First-principles data

Formula; Functional; Remark; Result
gas-phase reaction between WOCl4 and NH3 yielding the addition product W(NH2)(OH)Cl4; r²SCAN-D4//ωB97X-D3(BJ); not checked against measurements; ΔH of reaction at 298 K 24.7 kJ mol⁻¹
gas-phase reaction SiH3(NEt2) + HF → SiH2F(NEt2) + H2; ωB97M(2)//PBE0-D3(BJ); -; enthalpy change of the reaction at 298 K -145.0 kJ mol⁻¹
the gas-phase reaction BCl2(NHtBu) → BCl2(NH2) + Me2C=CH2; ωB97M-V//PBE0-D3(BJ); not checked against measurements; "enthalpy change of the reaction at 298 K 63.6 kJ mol⁻¹; ΔG_rxn at 298 K and 1 bar 10 kJ mol⁻¹; ΔG_rxn at 500 K and 1 bar -28 kJ mol⁻¹; ΔG_rxn at 700 K and 1 bar -65 kJ mol⁻¹"
gas-phase reaction GeH3(OEt) → GeH3(OH) + C2H4; r²SCAN-D4//PBE0-D3(BJ); not checked against measurements; enthalpy change of the reaction at 298 K 65.1 kJ mol⁻¹
gas-phase reaction Si(CH3)3(OC(CH3)(CHC(CH3)(O))) → Si(CH3)3(OC(CH2)(CHC(CH3)(O))) + H; r²SCAN-D4//PBE0-D3(BJ); not checked against measurements; molar reaction enthalpy at 298 K 353.2 kJ mol⁻¹
gas-phase reaction Pt(MeCp)Me3 + H2 → Pt(MeCp)HMe2 + CH4; CCSD(T)//PBE0-D3(BJ); not checked against measurements; enthalpy change of the reaction at 298 K -66.7 kJ mol⁻¹
the gas-phase reaction Ta((CH3)3CN)(N(CH3)2)3 → Ta((CH3)3CN)(CH3NCH2)(N(CH3)2) + HN(CH3)2; PBE0-D3(BJ); not checked against measurements; "molar reaction enthalpy at 298 K 263.4 kJ mol⁻¹; Δ_rS(298 K, 1 bar) 185 J/(mol K)"
gas-phase reaction Ge(NMe2)4 → GeH(NMe2)3 + MeN=CH2; CCSD(T)//PBE0-D3(BJ); not checked against measurements; enthalpy change of the reaction at 298 K 114.4 kJ mol⁻¹